DFT results

| Crystal | Space group | System | Method | Result |
|---|---|---|---|---|
| monoclinic B8CrW | No. 12 | - | DFT-PBEsol | density of states within about 0.2 eV of the Fermi level 0.115 states/eV per atom |
| α-ThSi2-type strontium disilicide | - | ε_biax = +1.5% in the (001) plane, all other strains zero | LDA (VWN) | density of states within about 0.2 eV of the Fermi level 0.294 states/eV per atom |
| hexagonal AlCNbTi | No. 187 | - | rev-vdW-DF2 | density of states within about 0.2 eV of the Fermi level 0.337 states/eV per atom |
| tetragonal GeInSbTe4 | No. 119 | at 2 GPa | DFT-PBEsol | density of states within about 0.2 eV of the Fermi level 0.372 states/eV per atom |
| hexagonal aluminium diboride (AlB2) | No. 191 | - | WC | density of states within about 0.2 eV of the Fermi level 0.126 states/eV per atom |
| monoclinic ordered Ba0.5Ca0.5Si2 | No. 10 | uniaxial strain ε = +1% along [010] | DFT-PBE | density of states within about 0.2 eV of the Fermi level 0.202 states/eV per atom; energy relative to the unstrained cell 0.675 meV/atom; uniaxial stress, positive in tension 0.860 GPa |
| orthorhombic arsenic (As) | No. 64 | - | PBEsol+D3(BJ) | density of states within about 0.2 eV of the Fermi level 0.091 states/eV per atom |
| tetragonal WSi2 | I4/mmm | -1% biaxial strain in the (100) plane | DFT-PBEsol | density of states within about 0.2 eV of the Fermi level 0.083 states/eV per atom; energy relative to the unstrained cell 4.858 meV/atom; mean in-plane stress, positive in tension -5.668 GPa |
| CaBe2Ge2-type As2Pt2Sr | - | ε_biax = -2.4% in the (100) plane, all other strains zero | DFT-PBEsol | density of states within about 0.2 eV of the Fermi level 0.546 states/eV per atom; mean in-plane stress, positive in tension -7.296 GPa |
| Mg3Li2Au | P-3m1 | - | DFT-PBE | density of states within about 0.2 eV of the Fermi level 0.341 states/eV per atom |
| rhombohedral INPb2 | No. 166 | - | DFT-PBE | density of states within about 0.2 eV of the Fermi level 0.143 states/eV per atom |
| TaAg | P4/nmm | +1.5% shear strain between [110] and [001] | optB88-vdW | density of states within about 0.2 eV of the Fermi level 0.786 states/eV per atom; mean Fermi velocity 4.256 10⁵ m/s; energy relative to the unstrained cell 1.041 meV/atom; shear stress 1.208 GPa |